When rhombohedral NbP6O12 (R-3, No. 148) ((0001)-plane biaxial strain: -1.2%) is calculated with DFT (LDA), the density of states within about 0.4 eV of the Fermi level is 0.266 states/eV per atom.
We ran DFT (LDA) on hexagonal Pd-Cu compound Pd5Cu3 (P63/mcm, No. 193) and found that its density of states within about 0.4 eV of the Fermi level is 1.203 states/eV per atom.
We ran DFT (r2SCAN) on rhombohedral Mo-Fe-Ir-Pb compound MoFeIrPb (R3m, No. 160) (remark: doubtful) and found that its density of states within about 0.4 eV of the Fermi level is 0.697 states/eV per atom and its largest spin moment on one atom is 3.146 μB.
We ran mBEEF on CoCu6Al7 (P2/m) (remark: doubtful: the k-mesh, or the interpolation on it, may be too coarse) and found that its density of states within about 0.4 eV of the Fermi level is 0.248 states/eV per atom.
When triclinic C12H8Br2AuN4 (P-1, No. 2) (at a pressure of 2.5 GPa) is calculated with MS-PBEl (remark: doubtful: the average over energy may be far from the value at the Fermi level itself, and can even change the other way), the density of states within about 0.4 eV of the Fermi level is 0.104 states/eV per atom.
We ran MS2 on tetragonal trinickel phosphide and found that its density of states within about 0.4 eV of the Fermi level is 0.635 states/eV per atom.
When monoclinic C4H10N2Se4 (P21/c, No. 14) is calculated with DFT (r2SCAN), the density of states within about 0.4 eV of the Fermi level is 0.116 states/eV per atom.
When orthorhombic Rh-Ni-Pt-Al compound RhNiPt2Al4 (Imm2, No. 44) (-1.6% strain applied along the [010] axis) is calculated with DFT-PBEsol, the density of states within about 0.4 eV of the Fermi level is 0.426 states/eV per atom.